DFT results

| Crystal | Case | Theory | Result |
|---|---|---|---|
| manganite (HMnO₂) | - | DFT-r2SCAN | mh* (harmonic average over directions) 2.860 m₀; largest atomic spin magnetic moment 3.678 μB |
| antiperovskite CSc₃Sn | at the lattice parameters of Sc₃AlC | PET-OMat-S (machine-learned potential) | Voigt–Reuss–Hill shear modulus 82.84 GPa; Hill-averaged Young's modulus 197.9 GPa; elastic constant C11 232.2 GPa; elastic constant C12 46.00 GPa; elastic constant C44 76.62 GPa; ν_VRH 0.195 |